TlZnAsSe in R3m, no. 160 / LAK / N(E) within ~0.2 eV of EF 0.027 states/eV per atom